Calculations on the adsorbed product of the step H2O → OH* + H* (H2O dissociates at a bond to H) on Cu(111) (clean surface) (coverage 1.14 per nm²) with r2SCAN on r2SCAN+rVV10 geometries (remark: the product may have lower forms) yield a work function Φ of the adsorbate/substrate system of 4.40 eV.
With RPBE + Boltzmann transport, we obtain for LaCu2Si2 [I4/mmm] (remark: the same calculation in r2SCAN missed its lab check) a phonon-limited electrical resistivity along a at 373 K of 16.3 μΩ·cm, a ρph along the c axis at 373 K of 15.7 μΩ·cm and a phonon-limited electrical resistivity at 373 K, averaged over directions of 16.1 μΩ·cm.
With DFT (r2SCAN), we obtain for interstitial C at the coincidence interface of Si-terminated NiSi2(111) with O-terminated α-quartz SiO2(0001) (one solute atom per 0.88 nm², matched at 7:4 surface cells, rotated by 19.1°, SiO2 strained by 2.4% and 2.4%) (remark: not checked against measurements; an idealized interface, with no sites tried inside the SiO2; the partner has distorted; the conductor would break within itself first; the bare oxygen-rich face may have a lower form) a bulk-to-free-surface segregation energy of an interstitial solute, bulk NiSi2 to NiSi2 fracture surface (negative ⇒ segregation favoured) of -2.43 eV.
With PBE0-D3(BJ)//ωB97X-D3(BJ), we obtain for gaseous FeI2(CO)3 (name: tricarbonyldiiodoiron) (remark: not checked against measurements; a ground state's spin is unsure; this method's vertical and adiabatic electronic energies are in an impossible order, so at least one is poor) a vertical ionization potential of 8.21 eV.
With HSE06 (partly with r2SCAN force constants) + T-matrix, we obtain for interstitial Cl in 3C-SiC [F-43m] (charge +1) (remark: not checked against measurements; the defect's scattering is probably a little low; a charged defect's resonance can depend on the cell's size; from a small supercell, whose images affect the defect strongly) a lowest phonon resonance frequency (sharp or broad resonance) in the scattering phase shifts of 4.6 THz.
Calculations on the reaction CH2CHCHCH2* → CH2CHCHCH* + H* on Al-terminated Ni2Al3(10-11) with harmonic transition-state theory on rev-vdW-DF2 (remark: this method missed its lab check on barriers) yield a decadic logarithm of the forward rate coefficient in s⁻¹ at 200 °C of -4.3, a decadic logarithm of the forward rate coefficient in s⁻¹ at 300 °C of -1.2, a decadic logarithm of the forward rate coefficient in s⁻¹ at 400 °C of 1.0, a log10 of the reverse rate constant in s⁻¹ at 300 °C, per site at unit coverages of 1.6 and a log₁₀ of the surface reaction probability per collision from the gas phase at 300 °C of 0.0.
With DD-PBE0 on HSE06 geometries, we obtain for the complex formed by a Zn dopant on a Ga site and a N monovacancy in wurtzite GaN [P6_3mc] (charge +1, spin 1/2, about Cs symmetry, nucleus: Ga with 4 N at 1.93 to 1.99 Å, 6.24 Å from the atom with the most spin) (remark: this charge is never the stable one) an e²qQ/h for ⁶⁹Ga of 12.9 MHz and a spin density integrated over the atom's Voronoi cell of 0.003 electrons.
Calculations on Au on Ge's site in zinc-blende GeSi [F-43m] (ordered model, charge +1) with DFT (r2SCAN) (remark: rough, as its electronic state depends on the k-points) yield an on-site force constant of Au along the softest direction of 8.2 eV/Å², an on-site force constant of Au along the intermediate principal axis of 8.2 eV/Å² and a largest eigenvalue of the on-site force-constant matrix of Au of 13.4 eV/Å².
Calculations on a 4-atom Zn cluster on Ag(111) (unreacted with the surface) with RPBE (remark: the same calculation in r2SCAN+rVV10 missed its lab check) yield a heaped or upright form energy, taken relative to the flat-lying form of 0.14 eV.
Calculations on W on one Mo site paired with F displaced from the center of a second, vacant Mo site in cubic Mo [Im-3m] (108-site supercell, 4.17 Å apart, on lattice sites 3.15 Å apart, sharing no host neighbours, F beside 5 Mo) with RPBE on rescaled r2SCAN geometries (remark: the same calculation in r2SCAN missed its lab check on indium's pairs in Cu and Ag; may include binding to the vacancy beside F) yield a binding energy (positive for attraction) of 0.006 eV.
With r2SCAN+rVV10, we obtain for a free-standing (100) slab of tetragonal (P42/nmc) Hf0.5Zr0.5O2 with 8 cation layers (indexed on a 3.6 × 3.6 × 5.2 Å cell, Hf and Zr in alternate planes, with 1 HF taken up on each face per 37 Å² cell) (remark: not checked against measurements; it may have no barrier to the lower form; only metastable) an effective coordination number (ECoN) of cation layer 1, counted from the surface (average of the two surfaces) of 5.8, an effective coordination number (ECoN) of cation layer 2, counted from the surface (average of the two surfaces) of 7.0, an effective coordination number (ECoN) of cation layer 3, counted from the surface (average of the two surfaces) of 6.5 and an effective coordination number (ECoN) of cation layer 4, counted from the surface (average of the two surfaces) of 6.7.
With transition-state theory on PBEsol, we obtain for a single Ta adatom on V(110) (remark: the same calculation in r2SCAN+rVV10 missed its lab check on barriers) a hopping rate per path in the easiest direction at 25 °C of 4.8e+08 s⁻¹, a hopping rate per path in the easiest direction at 100 °C of 2.3e+09 s⁻¹, a hopping rate per path in the easiest direction at 250 °C of 1.4e+10 s⁻¹ and a hopping rate per path in the easiest direction at 400 °C of 3.7e+10 s⁻¹.